Calculated properties

ωB97M-V/SMD//B3LYP-D4 with no outer waters gives [Ru(C<sub>5</sub>H<sub>7</sub>O<sub>2</sub>)<sub>2</sub>(H<sub>2</sub>O)<sub>2</sub>]⁺(aq) (octahedral, doublet, ligand bound by 4 carbonyl O; ligand, in any protonation state: acetylacetonate) an intrinsic atomic orbital charge on Ru of 1.33 e, a mean intrinsic atomic orbital charge per acetylacetonate ligand of -0.36 e, a mean intrinsic atomic orbital charge per water ligand of 0.19 e, an intrinsic atomic orbital charge on the most positive H of 0.443 e and a spin population on Ru of 0.88.